Simulation summary

Crystal, Case, Theory, Remark, Nearest-neighbour distance from the molecule's H to surface Hf [angstrom], Q_Bader(adsorbate) [e]
amorphous HfO2 with 6.7×10¹⁴ OH/cm², "bis(ethylbenzene)molybdenum adsorbed, 1.19 nm² surface unit cell", r²SCAN+rVV10, crowded by its periodic images; one patch of a glass that a learned potential made, 2.88, 0.03